crystal, space group, system, functional, remark, result
hexagonal Pt₂Hf₇N₆, P6₃/mmc, -, DFT-r2SCAN, -, compression modulus 220 GPa
orthorhombic Ba₂Ir₉Al₉, Amm2, -, r2SCAN+rVV10, -, shear modulus G 80 GPa; Young's modulus E 206 GPa
tetragonal SrCa₂AlO₄F, I4/mcm, -, DFT-r2SCAN, -, mean atomic volume 12.6 Å3/atom
orthorhombic InS, Pnnm, -, DFT-PBEsol, -, magnetic moment per atom 0.00 Bohr magnetons per atom
IrSn4, P3121, -, DFT-r2SCAN, -, shear modulus G 48 GPa; Young's modulus E 123 GPa
tetragonal MgHgTe₂, I-42d, (110) facet, r2SCAN+rVV10, -, surface energy per unit area 0.35 J/m2
rhombohedral Sc₂InS, R-3m, -, DFT-r2SCAN, -, compression modulus 81 GPa
Pt2HgGa, P4/mmm, -, DFT-r2SCAN, -, enthalpy of formation -0.36 eV atom⁻¹
tetragonal SrRu₂As₂, I4/mmm, (001) facet, DFT-r2SCAN, -, surface energy per unit area 0.73 J/m2
orthorhombic SbC₂N₂F₅, Cmcm, -, r2SCAN+rVV10, -, enthalpy of formation -1.19 eV atom⁻¹
orthorhombic CrRe₃N₂, Amm2, -, DFT-r2SCAN, -, density ρ 15.48 g cm⁻³; ΔE vs. competing phases 56 meV atom⁻¹; cohesive energy Ec 6.25 eV atom⁻¹; total DOS at the Fermi energy 0.21 per eV per atom
orthorhombic Th₂RhP, Cmcm, -, DFT-r2SCAN, -, density ρ 10.17 g cm⁻³; ΔE vs. competing phases 80 meV atom⁻¹; cohesive energy Ec 6.47 eV atom⁻¹; total DOS at the Fermi energy 0.67 per eV per atom
tetragonal KB₅C, P4mm, -, DD-r2SCANH, -, energy by which the lowest direct gap exceeds the band gap with the DD-r2SCANH functional 0.09 eV
CsSi21As3, P-31m, -, DFT-r2SCAN, -, weighted surface energy γ̄ (Wulff shape) 0.36 J/m2; Wulff area fraction of the main facet family 77 %; flatness of the equilibrium crystal habit 6.24; elongation ratio of the Wulff shape 1; degree of sphericity of the equilibrium crystal habit 0.55; nanoparticle formation energy (size 5 nm) 0.056 eV atom⁻¹
MgInGaTe4, I-4, (101) surface, r2SCAN+rVV10, may be polar, surface energy per unit area 0.59 J/m2
orthorhombic PbLu₂S₄, Pnma, treated as non-magnetic, r2SCAN+rVV10, -, mean atomic volume 23.5 Å3/atom